{"compound": "diamond cubic Si", "space_group": "Fd-3m", "system": "Mg on Si's site, net spin 1 μB at charge -1 and 0 μB at charge -2", "method": "HISS", "generalised configuration coordinate offset ΔQ between the -1 and -2 charge states [amu^½ Å]": 1.34, "peak atomic displacement for the -1/-2 charge-state pair [Å]": 0.15}
{"compound": "bond-breaking step HCOOH* → CHOH* + O* on oxygen-precovered molybdenum (110), 10.7 O nm⁻²", "system": "1.12 nm² cell", "method": "optB88-vdW//rev-vdW-DF2", "remark": "the same calculation in rev-vdW-DF2 missed its lab check on clean surfaces' barriers; the layer rearranges into a lower form than its reference; the layer has a lower arrangement that the search missed; the barrier may be far too high, as the path may not begin at the reactant's lowest pose; counts from the reactant's rearranged layer; the top may be too high, as its layer is in a higher form than the reactant's", "forward activation barrier from the adsorbed reactant [eV]": 1.15}
{"compound": "amorphous In-Ga-Zn oxide (In:Ga:Zn = 10:1:1)", "system": "In atom (neighbours O at 2.04, 2.11, 2.14, 2.19 and 2.19 Å; nearest metal In at 3.11 Å; 2.82 Å from the defect) at interstitial H (charge 0; as H on metal; nearest metals Zn at 1.7 Å, In at 2.2 Å, In at 2.8 Å, In at 3.0 Å and Ga at 3.2 Å)", "method": "LAK on r²SCAN geometries", "remark": "a learned potential made the glass; the structure isn't a minimum in HSE06; this form is never the stable one in HSE06", "local s spin magnetization inside the PAW sphere [electrons]": -0.002, "p spin population ρp inside the atom's PAW sphere [electrons]": -0.003, "d component of the site-projected spin magnetisation (PAW sphere) [electrons]": 0.000}
{"compound": "bare (0001) face of ruthenium", "system": "reaction [C6H13S]* + Ru(tmm)(CO)3 → [C6H13S]Ru(tmm)(CO)2* + CO (Ru(tmm)(CO)3 = tricarbonyl(trimethylenemethane)ruthenium) at a full inhibitor layer of hexanethiol (bound by HexSH → C6H13S* + ½ H2; 5.7 per nm²), less one molecule per cell,, 1.57 nm² cell, gas at 10 Pa", "method": "transition-state theory on rev-vdW-DF2//r²SCAN+rVV10", "remark": "not checked against measurements; from a constrained structure, not a true saddle; the final products' energy is unknown; with estimated vibrations", "base-10 logarithm of the per-site net rate in s⁻¹ at 150 °C, assuming no competing reactions": -27.6, "base-10 logarithm of the per-site net rate in s⁻¹ at 250 °C, assuming no competing reactions": -22.5, "base-10 logarithm of the per-site net rate in s⁻¹ at 350 °C, assuming no competing reactions": -19.1}
{"compound": "gas-phase dissociative ionization e⁻ + In(OMe)3 → In(OMe)2⁺ + OCH3 + 2 e⁻", "method": "PBE0-D3(BJ)//ωB97X-D3(BJ)", "remark": "not checked against measurements", "Eth (thermochemical, 0 K) [eV]": 10.01}
{"compound": "two-atom system of uncharged Li and W in free space", "system": "lowest electronic state found, positive if the W end is positive", "method": "scalar-relativistic r²SCAN", "μ(R = 1.5 Å) [D]": -1.26, "μ(R = 1.6 Å) [D]": -2.25, "μ(R = 1.8 Å) [D]": -2.95, "μ(R = 2 Å) [D]": -3.39, "μ(R = 2.2 Å) [D]": -3.62}
{"compound": "free-standing (111) slab of polar orthorhombic (Pca21) ZrO₂ with 2 cation layers", "system": "polar axis c, in-plane lattice relaxed, with areas as cut, bare, faces named by its polarization as cut", "method": "r²SCAN on r²SCAN+rVV10 geometries", "remark": "not checked against measurements; the film left that phase as it relaxed, and what it became depends on the search", "slab energy in excess of the bulk crystal divided by the total area of both surfaces [J/m²]": 0.908, "energy with respect to the bulk monoclinic (P21/c) phase [meV per cation]": 698.0, "E_vac at the face with positive polarisation charge referenced to E_vac at the face with negative polarisation charge [eV]": -0.35}
{"compound": "wurtzite AlN (0001) slab model (space group P63mc, 6 cation layers, no substrate)", "system": "2×2 cell, with 4 × (OH⁻ added on the positive face and H⁺ added on the negative face) per 33 Å² cell", "method": "r²SCAN+rVV10", "remark": "not checked against measurements", "out-of-plane distance between metal-ion layers 1 and 2, numbered from the positively poled face [Å]": 2.910, "out-of-plane distance between metal-ion layers 2 and 3, numbered from the positively poled face [Å]": 2.508, "out-of-plane distance between metal-ion layers 3 and 4, numbered from the positively poled face [Å]": 2.519, "out-of-plane distance between metal-ion layers 4 and 5, numbered from the positively poled face [Å]": 2.517, "out-of-plane distance between metal-ion layers 5 and 6, numbered from the positively poled face [Å]": 2.525}